compound  case  functional  remark  ¹¹B Fermi contact term A_iso [MHz]  A_dip(¹¹B) (A∥ = A_iso + 2A_dip) [MHz]
cubic boron nitride  pair made of a magnesium-on-boron substitution and a magnesium-on-boron substitution, charge 0, spin 1, about C2v symmetry, nucleus: B with 4 N at 1.47 to 1.59 Å, 1.47 Å from the atom with the most spin, mean of 2 alike  r2SCAN on HSE06 geometries  probably depends on the cell's size; in a test radical the isotropic part was over 25% off the all-electron value  -10.2  0.98